Within HSE06+D3, Cr₂SnTe₅ in No. 11 is found to have a ΔE_f of -0.41 eV per atom.

Within PET-MAD, harmonic, on a structure that the potential relaxed and DFT didn't, Ti₃Cu₃Sb₄ in No. 164 is found to have a frequency of the softest zone-centre optic mode with a machine-learning interatomic potential (negative when imaginary) of 9 cm-1, a MLIP highest zone-center phonon frequency without the non-analytical correction of 252 cm-1, a lowest phonon frequency at cell-doubling wavevectors from a machine-learning potential (negative if imaginary) of 4 cm-1, a most negative phonon frequency (MLIP, 0 if no imaginary modes) of 0 cm-1, a maximum phonon frequency (machine-learning potential) of 252 cm-1 and a MLIP-predicted mean phonon wavenumber of 154 cm-1.

Within r2SCAN+U, Ba3Mo2O7 in I4/mmm is found to have a calculated minimum direct band gap of 1.28 eV.

Within PBEsol+DMFT at 600 K with U = 6.5 eV, ZnNiRuO₄ in No. 91 (u: 6.5, double counting: following, bands: pbesol, kelvin: 600) is found to have a proportion of states on the magnetic ions at the poorer edge of the DMFT band gap, defined as 0 if the gap is absent or set by a broad band of 0.00 %.

In the lab, Fe2O3 (R-3c) shows a formation enthalpy of -824.2 kJ/mol. α-Fe2O3 in R-3c was studied in r2SCANh, where its ΔE_f equals -1.83 eV per atom.

In experiments on BaY2S4 (CaFe2O4 type, Pnma), the density is 4.03 g/cm³ (X-ray density). Within r2SCAN+rVV10, BaY₂S₄ in No. 115 is found to have a ρ of 4.45 g/cm3, an E_compound − E_competing phases of 142 meV/atom and an E_coh per atom of 5.69 eV per atom.

CuFeO(AsO₄) in No. 58 was studied in r2SCAN, where its bulk modulus B equals 80 GPa.

Within r2SCAN, NiGa (110) in No. 198 (spin-restricted) is found to have a surface energy of 1.72 J m⁻².

The (011) surface of LuCuO3 in Pna21 (another cut) was studied in r2SCAN+U (remark: may be polar), where its surface energy equals 1.07 J m⁻².

Within vdW-DF-cx, ThNI in No. 59 is found to have a cell volume per atom of 29.8 Å³ per atom.

Within r2SCAN, ZnW₂O₅ in No. 156 is found to have a cell volume per atom of 11.2 Å³ per atom.

Li₂Mn₃GeO₆ in No. 162 was studied in r2SCAN+U, where its largest local moment equals 3.85 μ_B, its magnetisation μ_0M equals 0.00 T and its min(E_non-FM) − E_FM equals -249 meV per magnetic atom.

Cu₂MoO₄ (112̄0) in No. 148 was studied in r2SCAN+U+rVV10, where its surface energy equals 0.55 J m⁻².

WOI₂ in No. 64 was studied in r2SCAN+rVV10, where its ΔE_f equals -0.80 eV per atom.

Within r2SCAN+rVV10, the (13-3) surface of Ga2Se2S in Cc is found to have a surface energy of 0.63 J m⁻².

Ba₂Sr₂BeO₅ in No. 2 was studied in r2SCAN, where its cell volume per atom equals 16.4 Å³ per atom.